* reactant complex of the gas-phase abstraction ScCp2Cl + SiCl3 → ScCp2 + SiCl4, doublet: ωB97X-D3(BJ) interatomic distance R(Sc-Cl) for the bond cleaved during the reaction 2.51 Å, Mayer bond order (MBO) of the Sc–Cl bond cleaved during the reaction 0.65, Si–Cl distance (bond formed in the reaction) 2.52 Å, Mayer bond order of the Si–Cl bond formed in the reaction 0.47